Computed values

- Mn_Mo–H_ad complex in free-standing monolayer 2H-MoTe2: r²SCAN+rVV10 with spin–orbit coupling (remark: the same atoms are lower as another defect; such values missed their lab check) charge-state transition level (-1/-2) referenced to the VBM 1.60 eV, charge-state transition level (-1/-2) under the CBM -0.56 eV, charge-state transition energy E(-1/-2) on the absolute vacuum scale -3.34 eV
- amorphous In-Zn oxide (In:Zn = 1:3), H atom (of a hydroxyl; nearest O at 1.015 and 1.53 Å; its O has Zn at 2.04 Å (which has 4 O), Zn at 2.14 Å (5 O), In at 2.21 Å (6 O)) at interstitial H (charge -1; as a hydroxyl; nearest metals Zn at 2.3 Å, Zn at 2.5 Å, Zn at 2.7 Å, In at 2.7 Å and In at 2.7 Å): HSE06 on r²SCAN geometries (remark: such values missed their lab check, which had only other elements; a learned potential made the glass; it may ionize in a larger cell; metals trap two of the electrons, and in HSE06 such forms are almost never as stable as charge +1) ²H quadrupole coupling constant C_Q 0.160 MHz, EFG asymmetry parameter η 0.04
- clean Cu2O(111) slab, surface Cu atom (bonded to O, and to N of the adsorbate; 0.5 Å below the adsorbate-free surface's top heavy atom) beside intact adsorbed pyridine, areal coverage of 0.81 per square nanometer: r²SCAN+rVV10 (remark: another termination may be more stable; the surface is metastable, as it has a lower form; includes a rearrangement of the slab) Cu–O bond length 1.84 Å, bond length between surface Cu and adsorbate N 1.88 Å
- bare amorphous Al2O3, etch step CCl4(g) → CCl3 (near the surface, with no covalent bond to it) + Cl (on 1 Al), with the surface's Al-O formed, where the CCl3 is held as a cation (CCl4 breaking its C-Cl bond), 1.11 nm² cell: RPBE//r²SCAN+rVV10 (remark: not checked against measurements; one patch of a glass that a learned potential made) adsorption energy of the pre-reaction complex (negative if exothermic) 0.27 eV, energy of reaction (infinitely separated reactants to product) 0.73 eV
- clean C(100)-(2×1) surface of diamond, with symmetric dimers, after uptake of 7.9 Cl atoms/nm², A = 1.01 nm² per surface cell: r²SCAN+rVV10 (remark: from a provisional projection; r2SCAN+rVV10's magnetism here may be an artefact) average back-bond ICOHP to C before surface modification (bonds that stay intact, surface C that receives 1 added Cl) -12.84 eV, avg. ICOHP (C–C back bonds, intact), after modification, surface C bound to 1 added Cl -10.03 eV
- wurtzite GaN (P63mc), Li on Ga's site next to Sn on Ga's site, charge -1, Cs symmetry, local vibrational mode: the 6th highest of 9, mainly a stretch of N-Li, in a phonon gap: r²SCAN squared amplitude of the normalised mass-weighted eigenvector on one N atom at a distance of 2.03 Å from the defect Li 0.49, KE(defect Li)/KE(mode) 0.21, KE(N)/KE(mode) for N at 2.00 Å from defect Li (higher ratio of 2 such atoms) 0.04, fraction of the mode's kinetic energy on an N atom 2.00 Å from the defect's Li (smaller fraction of 2 such atoms) 0.04, squared amplitude of the normalised mass-weighted eigenvector on one N atom at a distance of 2.04 Å from the defect Li 0.04, squared amplitude of the normalized mass-weighted eigenvector on a nearby Ga atom (larger value of 2 such atoms) 0.02
- pristine Au(111), ordered monolayer of the alcohol C4H10O (R-OH → RO* + ½ H2, R = butyl), coverage 5.49 molecules nm⁻², 2 per surface cell: optB88-vdW on rev-vdW-DF2 geometries (remark: not checked against measurements; without the herringbone reconstruction) energy change per molecule on reaction of the gas with the uncoated surface (negative if energy is released) 0.44 eV
- the reaction Ti(N(CH3)2)2Cl2* → Ti(N(CH3)2)2Cl* + Cl* on Al-terminated Al3Ti(110) precovered with 7.1 CH3 per nm², 1.4 nm² cell: r²SCAN+rVV10//rev-vdW-DF2 (remark: the same calculation in rev-vdW-DF2 missed its lab check on clean surfaces' barriers; an adsorbed state may be short-lived; the layer has a lower arrangement that the search missed; the layer rearranges into a higher form than its reference, and a lower one may exist; the search may have missed a lower arrangement of the layer; the layer is metastable; only an estimate, as no saddle converged) activation energy from the adsorbed reactant 0.61 eV
- a-InZnO (In:Zn = 1:1), 11 non-hydroxyl O atoms (those within 4 Å of the defect) at interstitial H (charge +1; as a hydroxyl; nearest metals Zn at 2.5 Å, Zn at 2.6 Å, Zn at 2.6 Å, In at 2.6 Å and In at 2.8 Å): r²SCAN (remark: not checked against measurements; a learned potential made the glass; without the cell's charged background, about 0.2 eV higher per unit of positive charge) mean initial-state chemical shift in O 1s binding energy with respect to the same sites in the defect-free host 0.06 eV
- hydroxylated rutile-SnO2(110) carrying 4.7 terminal OH nm⁻² and 4.7 bridging OH nm⁻², reaction O-H* + O-ZnEt* → (O)2Zn* + C2H6 (later ligand exchange; following O-H* + ZnEt2 → O-ZnEt* + C2H6; the grafted Zn is bonded to one O and one OH of the surface), lateral cell area of 1.29 nm²: transition-state theory on RPBE//r²SCAN+rVV10 (remark: r2SCAN+rVV10 missed its lab check on barriers; sensitive to the slab's thickness) log10[k(100 °C)/s⁻¹] -1.4, log10[k(200 °C)/s⁻¹] 1.5, log10[k(300 °C)/s⁻¹] 3.4, log10[k(400 °C)/s⁻¹] 4.7
- 2H-MoS2, complex formed by C substituting for S and Re substituting for Mo (C_S–Re_Mo), 2H polytype, at the measured lattice, charge +1, Cs symmetry, local vibrational mode: the 3rd highest of 3: r²SCAN ¹²C→¹³C isotope shift of the harmonic frequency for the defect's C atom -20.5 1/cm
- the aqueous cleavage of the Hf-O bond of HfF3-OSi(OH)3 (a cluster model of a silicate of Hf) by OH⁻, 3 further explicit waters, etchant at 1 mol/L, hydrolysis: r²SCAN-D4/SMD//B3LYP-D4 (remark: this method missed its lab check; the metal has fewer neighbors than in many solids, so may react far more easily than its film; the metal may hold too few waters; ωB97M-V's barriers on metals are below measured ones; forms with a further bridge, which can be much lower, were left out) log10 of the Eyring rate constant per bond (s⁻¹) at 25 °C and 1 M etchant 4.6
- wurtzite AlN (P63mc), complex formed by S substituting for N and S substituting for N (S_N–S_N), charge -1, spin 1/2, about Cs symmetry, nucleus: Al with 4 N at 1.89 to 1.91 Å, 2.64 Å from the atom with the most spin, mean of 2 alike: PBEsol on HSE06 geometries (remark: the isotropic part lacks core polarization) ²⁷Al isotropic hyperfine coupling constant 13.9 MHz, ²⁷Al anisotropic hyperfine constant b (A∥ = a + 2b) 7.89 MHz
- elementary step Ti(CH3C(CH3)O)* ⟶ Ti* + CH3C(CH3)O* on Si/Ti-terminated Ti5Si3(0001): harmonic transition-state theory on rev-vdW-DF2 (remark: this method missed its lab check on barriers; the program warned about an electronic state) log10 of the reverse rate constant in s⁻¹ at 300 °C, per site at unit coverages 8.0
- silicon (100) surface in the 2×1 reconstruction with one hydrogen atom bonded to each dimer atom, C atom (in C5H7CuO2; bonded to O and 2 C; one of 2 alike) of the adsorbed product of the step Si-H* + Cu(acac)2 → Si-Cu(acac)* + Hacac, areal coverage of 0.85 per square nanometer: HSE06 ΔSCF on r²SCAN+rVV10 geometries (remark: its lab check passed, but had no case like this; the product may have lower forms; less sure, as electrons probably drifted into a level that the hole pulls down) C 1s binding energy (referenced to the vacuum level of the adsorbate-free surface, calibrated to one measured line) 291.26 eV
- cubic Y2O3, complex formed by Ge substituting for Y and Si substituting for Y (Ge_Y–Si_Y), charge +1, spin 1/2, on the Y site with 6 O at a mean 2.28 Å and the Y site with 6 O at a mean 2.28 Å, about C1 symmetry, nucleus: O with 1 Ge at 1.89 Å and 3 Y at 2.37 to 2.47 Å, 1.89 Å from the atom with the most spin: r²SCAN on HSE06 geometries (remark: this charge is never the stable one; in a test radical the isotropic part was over 25% off the all-electron value) ¹⁷O A_iso -65.9 MHz, ¹⁷O anisotropic hfi parameter (A∥ − a)/2 -16.9 MHz
- Mo3Si (Pm-3n), Cr3Si-type crystal, [100] tensile test, cell otherwise free to relax: RPBE (remark: not checked against measurements; in r2SCAN an instability sets in before the peak) engineering strain corresponding to the ideal tensile strength 32.5 %
- monoclinic HfO2(010) between Mo(110) electrodes with 5.6 more O per nm², Mo atom (bonded to 2 O at 2.06 to 2.09 Å and 9 Mo at 2.64 to 3.48 Å; bonded to the added O; in the electrode's outer plane) at interstitial O (1.5 Å outside the electrode's outer plane) in a stack: PBEsol ΔSCF on r²SCAN geometries (remark: atoms' shifts narrowly missed their lab check; one small model of the interface) Mo 3d chemical shift relative to the same atom in the absence of the defect 0.30 eV, initial-state part of the defect-induced Mo 3d BE shift (same atom, with vs. without the defect) 0.34 eV, Mo 3d chemical shift due to final-state effects, relative to the same atom in the defect-free system -0.04 eV
- gaseous Re(OH)2, name: dihydroxorhenium: G0W0@ωB97X-D3(BJ)//ωB97X-D3(BJ) (remark: not checked against measurements; a ground state's spin is unsure) BE of occupied level 7 (levels counted from the highest, degeneracies grouped) 13.3 eV, BE of occupied level 8 (levels counted from the highest, degeneracies grouped) 13.5 eV, BE of occupied level 9 (levels counted from the highest, degeneracies grouped) 14.3 eV, BE of occupied level 10 (levels counted from the highest, degeneracies grouped) 16.6 eV, BE of occupied level 11 (levels counted from the highest, degeneracies grouped) 18.3 eV, BE of occupied level 12 (levels counted from the highest, degeneracies grouped) 30.7 eV
- the reaction CHCHCCH(O)CH2CH2CC* → CHCHCCH(O)CH2CHCC* + H* on Rh(100): optB88-vdW//rev-vdW-DF2 (remark: the same calculation in rev-vdW-DF2 missed its lab check) activation energy from the adsorbed reactant 1.24 eV
- the gas-phase addition MoO2(acac)2 + N2H4 → MoO(NH2NH)(acac)2(OH), acac: acetylacetonate: ωB97X-D3(BJ) entropy of activation at 298 K with respect to the free reactants (singlet channel, 1 bar standard state) -182.6 J/(mol K), ΔZPE‡ (singlet, relative to separated reactants) -4.3 kJ/mol
- an O vacancy near the interface of amorphous HfO2 on monolayer WSe2, 2.5 Å into the amorphous HfO2 from interface 1, at a site bonded to 3 Hf: r²SCAN+rVV10 (remark: one site in one model; one charge is only metastable; the defect moves or rebonds away from this site; a lower structure may be missing; the same calculation in HSE06 missed its lab check) E(+2/+1) − Ev, 1L-WSe2 1.99 eV, E(+2/0) − Ev, 1L-WSe2 1.67 eV
- atomic I adsorbed on Al-terminated NiAl(100): RPBE//rev-vdW-DF2 (remark: the same calculation in rev-vdW-DF2 missed its lab check on binding energies) adsorption free energy in the harmonic approximation at 200 °C and 10 Pa -1.88 eV, adsorption free energy in the harmonic approximation at 300 °C and 10 Pa -1.67 eV, adsorption free energy in the harmonic approximation at 400 °C and 10 Pa -1.47 eV
- a free-standing (0001) film of 6 cation layers cut from hexagonal (P-3m1) La2O3, indexed on a 3.9 × 3.9 × 6.1 Å cell, 2×2 cell, bare, doped with 1 Al for La per 53 Å² cell, dopants in the second cation layer: r²SCAN on r²SCAN+rVV10 geometries (remark: the same calculation in r2SCAN+rVV10 missed its lab check) energy of segregation from the centre of the film (negative if exothermic) -0.191 eV per Al